{"compound": "HfZrO4", "space_group": "Pc", "system": "Sr on Hf's site next to Ti on Hf's site, an ordered alloy, in its lowest form at each charge", "method": "hybrid DFT (HSE06)", "remark": "the pair may not be bound; the supercell may bias an open shell's anisotropy; its two charges lie on unlike sites or axes; it may have changed its form; not checked against measurements", "ε(-3/-4) − E_VBM at +2% biaxial (001) strain [eV]": 5.382}
{"compound": "alpha-GaN", "system": "nitrogen vacancy next to scandium substituting for gallium, most favourable atomic arrangement for each defect charge", "method": "hybrid DFT (HSE06)", "remark": "the spin is unsure; a charge isn't stable at this strain; not checked against measurements", "ε(0/-1) − E_VBM at +2% biaxial (001) strain [eV]": 3.136}
{"compound": "alpha-quartz SiO2", "space_group": "P3221", "system": "Ga on Si's site next to interstitial Na, in its lowest form at each charge", "method": "hybrid DFT (HSE06)", "remark": "the supercell may bias an open shell's anisotropy; it may have changed its form; not checked against measurements", "ε(+1/0) − E_VBM at +2% biaxial (001) strain [eV]": 0.426}